Simulation summary

Q: What does r2SCAN+U+rVV10 shifted to the HSE06 gap give for CaCl6CrNa (P-31c)?
A: The static index of refraction (electronic only) is 1.77, the clamped-ion dielectric permittivity ε(∞) is 3.13, the refractive index at a wavelength of 589 nm is 1.81, the long-wavelength refractive-index anisotropy is 0.017, the refractive-index anisotropy at 589 nm is 0.017 and the V_d is 28.

Q: What does DFT (r2SCAN) give for high-temperature monoclinic BiO4P?
A: The EFG tensor eigenvalue V_zz for Bi is -25.3 ×10²¹ V/m², the Bi-site field-gradient asymmetry parameter is 0.19, the Bi quadrupolar coupling constant C_Q (absolute value) is 258 MHz, the highest pure quadrupole resonance frequency of bismuth is 42.9 MHz, the EFG tensor eigenvalue V_zz for P is -1.56 ×10²¹ V/m² and the P-site field-gradient asymmetry parameter is 0.12.

Q: What does r2SCAN+rVV10 give for BaPdSb3 (Cmcm)?
A: The Ba 5d contribution to N(E_F) in states per eV per Ba atom is 0.22, the Pd 4d contribution to N(E_F) in states per eV per Pd atom is 0.30, the Sb 5s contribution to N(E_F) in states per eV per Sb atom is 0.059 and the Sb 5p contribution to N(E_F) in states per eV per Sb atom is 0.40.

Task: estimate the DFT (r2SCAN) result for Rh2SiY (Cmcm).
Answer: DOS at the Fermi level 0.40 per eV per atom

Q: What does r2SCAN+rVV10 give for AlSr2Te4 (P21/m)?
A: The EFG tensor eigenvalue V_zz for Al is 2.10 ×10²¹ V/m², the Al-site field-gradient asymmetry parameter is 0.24, the Al quadrupolar coupling constant C_Q (absolute value) is 7.45 MHz and the highest pure quadrupole resonance frequency of aluminum is 2.21 MHz.

Q: What does DFT (r2SCAN) give for Ir3La4 (R-3m)?
A: The avg. Bader vol. (La) is 22.4 Å^3 and the avg. Bader vol. (Ir) is 30.6 Å^3.

Q: What does DFT (r2SCAN) give for Mg3Rh4W (I4/mmm)?
A: The ε″ (interband, 0.5 eV) is 55, the ε″ (interband, 0.75 eV) is 45, the ε″ (interband, 1 eV) is 38, the ε″ (interband, 1.25 eV) is 34, the ε″ (interband, 1.5 eV) is 30 and the ε″ (interband, 2 eV) is 23.

Task: estimate the r2SCAN+rVV10 result for Ge2IrSe2Te2 (C2/m).
Answer: real part of the dielectric function at 633 nm 15 and ε_2 at 633 nm 11